Simulation summary

We ran r2SCAN+rVV10 on a free-standing (100) film of 6 cation layers cut from polar orthorhombic (Pca21) HfO2 (polar axis c, with 1 × (O replaced by NH) on each face per 25 Å² cell) (remark: not checked against measurements) and found that its tensile surface stress along the 5.01 Å in-plane lattice vector (compression negative) is 0.25 N/m, its τ_⊥ (surface stress normal to the 5.01 Å cell edge, tension positive) is 0.29 N/m and its magnitude of the surface shear stress along the 5.01 Å cell edge is 5.56 N/m.